Calculated properties

formula & system & theory & remark & average defect scattering rate of 2 THz phonons from mass contrast alone [ns⁻¹] & average defect scattering rate of 3 THz phonons from mass contrast alone [ns⁻¹] & average defect scattering rate of 4 THz phonons from mass contrast alone [ns⁻¹] & average defect scattering rate of 6 THz phonons from mass contrast alone [ns⁻¹] & average defect scattering rate of 8 THz phonons from mass contrast alone [ns⁻¹] & average defect scattering rate of 12 THz phonons from mass contrast alone [ns⁻¹] \\
\hline
zinc blende SiC & Be substitutional on C, q = +4, Be relaxed into a vacancy–Be_i-like complex, phonon–electron scattering omitted, n$_{def}$ = 1 × 10^20 cm^-3 & PBEsol (partly with r2SCAN force constants) + T-matrix and Boltzmann transport & the same calculation in r2SCAN missed its lab check on dopants that give free carriers; from a small supercell, whose images affect the defect strongly & 0.00084 & 0.0044 & 0.015 & 0.084 & 0.38 & 0.41 \\